Simulation summary

Σ5 (310)[001] symmetric tilt grain boundary of Cu3Au-type Al₃Sc with substitutional Co on Al sites, areal solute density 0.95 atoms/nm² / DFT (r2SCAN) / nearest-neighbor Co-Al distance (shortest) 2.37 Å / change in grain boundary normal expansion with respect to the clean boundary -0.08 Å
cubic CoAl (cobalt aluminide) in Pm-3m, uniaxial tension along [111] superimposed on a constant hydrostatic pressure of 4 GPa, other stress components relaxed, stress and strain relative to the hydrostatic state / DFT (r2SCAN) (remark: run without spin, though a magnetic state lies lower at the highest stress) / d_min(Co–Al) at peak stress (neighbor pairs of the unstrained lattice) 2.4 Å / max. Co-Al interatomic distance at max. stress (zero-strain neighbor list) 3.09 Å / shortest Co–Co bond length at peak stress among bonds present in the unstrained crystal 3 Å / largest separation of initially neighboring cobalt atoms at the highest stress reached 3.00 Å / shortest Al–Al bond length at peak stress among bonds present in the unstrained crystal 3 Å / largest separation of initially neighboring aluminum atoms at the highest stress reached 3.00 Å